Simulation summary

Crystal  System  Theory  Remark  ¹⁷O quadrupolar coupling constant C_Q [MHz]
a-InGaZnO4 (low density, 5.53 g/cc)  O atom (bonded to 1 In and 2 Ga; 3.63 Å from the defect) at an O vacancy holding two H (charge 0; as two H on metals; the missing O was bonded to 2 In, 1 Ga and 1 Zn; nearest metals Ga at 1.7 Å, Zn at 2.1 Å, In at 2.5 Å, In at 2.8 Å and Ga at 2.9 Å)  LAK on r²SCAN geometries  such values missed their lab check; a learned potential made the glass  5.19